DFT results

According to r2SCAN, C substituting for Si close to the interface of SiO2 with the polar 4H-SiC surfaces (distance from interface 2 1.4 Å, within 4H-SiC, (000-1) C-face in contact with SiO2) (remark: one site in one model; a metastable level in HSE06; includes a wider rearrangement of the stack; the same calculation in HSE06 missed its lab check) has an Et − Ev (+2/+1), 4H-SiC of 0.66 eV.